hydroxylated wurtzite ZnO(0001), with 5.6 bridging OH per nm², Cl atom (bonded to Hf, and to Zn of the surface; one of 3 alike) of intact adsorbed HfCl4, coverage 0.92 per nm² by r2SCAN+rVV10 (remark: the slab has an unscreened polarization field; a bond of the surface opens) => bond distance R(Cl–Hf) 2.54 Å, Cl–Zn bond length to the surface 2.41 Å, height z (z = 0 at the top heavy atom of the adsorbate-free surface) 1.0 Å